DFT results

| Formula | System | Functional | Remark | Initial-state chemical shift of the Ga 1s binding energy from its mean in the defect-free film [eV] | Initial-state Ga 1s core-level binding energy shift relative to the same atom in the defect-free structure [eV] |
|---|---|---|---|---|---|
| amorphous In-Ga-O with In:Ga = 1:2 | Ga atom (bonded to 4 O; 3.45 Å from the defect) at interstitial H (charge -1; as a hydroxyl; nearest metals Ga at 2.4 Å, Ga at 2.6 Å, In at 2.6 Å, Ga at 2.7 Å and In at 3.0 Å) | r2SCAN | not checked against measurements; a learned potential made the glass; metals trap two of the electrons, and in HSE06 such forms are almost never as stable as charge +1; without the cell's charged background, about 0.2 eV higher per unit of positive charge; with the core hole its sign may differ | 0.24 | 0.10 |
| amorphous Ga-Zn-O with Ga:Zn = 5:1 | Ga atom (bonded to 4 O; 3.82 Å from the defect) at an O vacancy holding two H (charge +2; as one H on metal and a hydroxyl; the missing O was bonded to 3 Ga; nearest metals Ga at 1.8 Å, Ga at 1.8 Å, Ga at 2.5 Å, Ga at 3.3 Å and Ga at 3.4 Å) | r2SCAN | not checked against measurements; a learned potential made the glass; without the cell's charged background, about 0.2 eV higher per unit of positive charge; with the core hole its sign may differ | 0.62 | 0.22 |
| amorphous Ga-Zn-O with Ga:Zn = 2:1 | Ga atom (bonded to 4 O; 3.23 Å from the defect) at interstitial H (charge +1; as a hydroxyl; nearest metals Ga at 2.5 Å, Zn at 2.6 Å, Ga at 3.2 Å, Zn at 3.3 Å and Ga at 3.3 Å) | r2SCAN | not checked against measurements; a learned potential made the glass; includes a lasting rearrangement of the glass; without the cell's charged background, about 0.2 eV higher per unit of positive charge; with the core hole its sign may differ | -0.34 | 0.16 |
| amorphous Ga-Zn-O with Ga:Zn = 1:2 | Ga atom (bonded to 5 O; to 4 O without the defect; 3.58 Å from the defect) at an O vacancy (charge +2; the missing O was bonded to 1 Ga and 2 Zn; nearest metals Zn at 1.7 Å, Ga at 2.6 Å, Zn at 3.1 Å, Zn at 3.2 Å and Ga at 3.3 Å) | r2SCAN | not checked against measurements; a learned potential made the glass; without the cell's charged background, about 0.2 eV higher per unit of positive charge; with the core hole its sign may differ | 0.07 | -0.10 |
| a-InGaZnO (In:Ga:Zn = 1:4:1) | Ga atom (bonded to 5 O; 3.53 Å from the defect) at an O vacancy holding one H (charge +1; as H on metal; the missing O was bonded to 1 In, 2 Ga and 1 Zn; nearest metals Ga at 1.8 Å, Zn at 2.1 Å, Ga at 2.3 Å, In at 2.4 Å and Ga at 3.5 Å) | r2SCAN | not checked against measurements; a learned potential made the glass; without the cell's charged background, about 0.2 eV higher per unit of positive charge; with the core hole its sign may differ | -0.09 | -0.01 |
| a-InGaZnO (In:Ga:Zn = 3:2:1) | Ga atom (bonded to 4 O; 2.84 Å from the defect) at an O vacancy holding one H (charge -1; as H on metal; the missing O was bonded to 1 In, 1 Ga and 1 Zn; nearest metals In at 1.9 Å, Ga at 2.0 Å, Zn at 2.4 Å, In at 2.5 Å and Ga at 3.0 Å) | r2SCAN | not checked against measurements; a learned potential made the glass; it may ionize in a larger cell; metals trap two of the electrons, and in HSE06 such forms are almost never as stable as charge +1; includes a lasting rearrangement of the glass; without the cell's charged background, about 0.2 eV higher per unit of positive charge; with the core hole its sign may differ | -0.02 | 0.11 |
| amorphous Ga2O3 | Ga atom (bonded to 5 O; 3.63 Å from the defect) at an O vacancy (charge +2; the missing O was bonded to 3 Ga; nearest metals Ga at 2.1 Å, Ga at 2.2 Å, Ga at 3.0 Å, Ga at 3.1 Å and Ga at 3.3 Å) | r2SCAN | not checked against measurements; a learned potential made the glass; without the cell's charged background, about 0.2 eV higher per unit of positive charge; with the core hole its sign may differ | 0.32 | 0.16 |
| a-InGaZnO (In:Ga:Zn = 1:2:1) | Ga atom (bonded to 4 O; 3.50 Å from the defect) at an O vacancy (charge +2; the missing O was bonded to 1 In and 2 Zn; nearest metals Zn at 2.0 Å, In at 2.0 Å, Zn at 2.1 Å, Ga at 3.5 Å and In at 3.7 Å) | r2SCAN | not checked against measurements; a learned potential made the glass; includes a lasting rearrangement of the glass; without the cell's charged background, about 0.2 eV higher per unit of positive charge; with the core hole its sign may differ | 0.60 | 0.11 |
| amorphous In-Ga-O with In:Ga = 1:1 | Ga atom (neighbours O at 1.89, 1.90, 1.92 and 1.92 Å; H at 1.74 Å; nearest metal In at 2.97 Å; 1.74 Å from the defect) at interstitial H (charge -1; as H on metal; nearest metals Ga at 1.7 Å, In at 1.9 Å, Ga at 2.9 Å, Ga at 3.0 Å and In at 3.5 Å) | r2SCAN | not checked against measurements; a learned potential made the glass; usually not the lowest form at this charge; without the cell's charged background, about 0.2 eV higher per unit of positive charge; with the core hole its sign may differ | -0.49 | -0.38 |
| amorphous In-Ga-Zn oxide (In:Ga:Zn = 2:3:1) | Ga atom (bonded to 4 O; 2.95 Å from the defect) at an O vacancy holding two H (charge 0; as two H on metals; the missing O was bonded to 2 In and 1 Ga; nearest metals Ga at 1.8 Å, In at 2.1 Å, In at 2.5 Å, Ga at 3.0 Å and Zn at 3.0 Å) | r2SCAN | not checked against measurements; a learned potential made the glass; with the core hole its sign may differ | 0.10 | 0.17 |
| amorphous Ga-Zn-O with Ga:Zn = 1:1 | Ga atom (bonded to 4 O; 3.80 Å from the defect) at interstitial H (charge +1; as a hydroxyl; nearest metals Zn at 2.3 Å, Zn at 2.4 Å, Zn at 2.4 Å, Zn at 2.6 Å and Ga at 3.6 Å) | r2SCAN | not checked against measurements; a learned potential made the glass; without the cell's charged background, about 0.2 eV higher per unit of positive charge; with the core hole its sign may differ | -0.12 | -0.11 |
| amorphous In-Ga-O with In:Ga = 1:5 | Ga atom (bonded to 4 O; to 5 O without the defect; 2.05 Å from the defect) at an O vacancy (charge 0; the missing O was bonded to 3 Ga; nearest metals Ga at 1.5 Å, Ga at 1.6 Å, Ga at 2.1 Å, Ga at 3.3 Å and Ga at 3.4 Å) | r2SCAN | not checked against measurements; a learned potential made the glass; with the core hole its sign may differ | 0.52 | 0.42 |
| low-density amorphous InGaZnO4 (5.53 g/cm³) | Ga atom (bonded to 4 O; 3.01 Å from the defect) at an O vacancy with one H 2.5 Å away (charge -1; as H on metal; the missing O was bonded to 4 In; the metals nearest to the vacant site are In at 1.9 Å, In at 2.0 Å, In at 2.5 Å, In at 2.7 Å and Ga at 3.6 Å) | r2SCAN | not checked against measurements; a learned potential made the glass; metals trap two of the electrons, and in HSE06 such forms are almost never as stable as charge +1; includes a lasting rearrangement of the glass; without the cell's charged background, about 0.2 eV higher per unit of positive charge; with the core hole its sign may differ | -0.08 | -0.19 |
| a-InGaZnO (In:Ga:Zn = 1:3:2) | Ga atom (bonded to 4 O; 3.47 Å from the defect) at interstitial H (charge +1; as a hydroxyl; nearest metals Zn at 2.5 Å, Zn at 2.5 Å, In at 2.6 Å, In at 2.7 Å and In at 2.8 Å) | r2SCAN | not checked against measurements; a learned potential made the glass; without the cell's charged background, about 0.2 eV higher per unit of positive charge; with the core hole its sign may differ | 0.19 | 0.08 |
| amorphous In-Ga oxide (In:Ga = 2:1) | Ga atom (bonded to 5 O; 2.47 Å from the defect) at interstitial H (charge +1; as a hydroxyl; nearest metals Ga at 2.2 Å, Ga at 2.5 Å, In at 2.7 Å, In at 2.8 Å and Ga at 2.8 Å) | r2SCAN | not checked against measurements; a learned potential made the glass; without the cell's charged background, about 0.2 eV higher per unit of positive charge; with the core hole its sign may differ | -0.04 | 0.33 |